DFT results

## sodium gadolinium titanium oxide Na2Gd2Ti3O10 (space group I4/mmm)
r²SCAN results
in-plane (ab) hole effective mass: 1.8 m0

## barium tin vanadium oxide Ba2SnVO6 (space group I4/mmm)
r2SCAN+U results
in-plane (ab) hole effective mass: 6.8 m0
hole effective mass along c: 7.4 m0

## Rb3NaOs2O8 (space group P-3m1)
r²SCAN results
in-plane (ab) hole effective mass: 12 m0
hole effective mass along c: 31 m0

## strontium iron plutonium oxide SrFePuO5 (space group C2/c)
r2SCAN+U results
hole effective mass at 5° from the c axis: 2.1 m0
effective hole mass along a direction tilted 5° from the normal to the b–c plane: 4.7 m0

## vanadium disulfate (space group C2/m)
r2SCAN+U+rVV10 results
hole effective mass at 27° from [10−1]: 13 m0
hole effective mass at 10° from [101]: 27 m0
hole effective mass along b: 45 m0

## Li2MnSiO4(CO3) (space group P2_1/m)
r2SCAN+U results
hole effective mass along b: 1.4 m0
m_h* (7° from a): 20 m0

## C18H10O4 (space group P-1)
r2SCAN+rVV10 results
hole effective mass at 6° from [111]: 0.39 m0
hole effective mass at 18° from [1−1−1]: 2.8 m0
hole effective mass at 13° from [01−1]: 44 m0

## CrHfF6 (space group I4/mmm)
r2SCAN+U results
in-plane (ab) hole effective mass: 16 m0
hole effective mass along c: 1.1 m0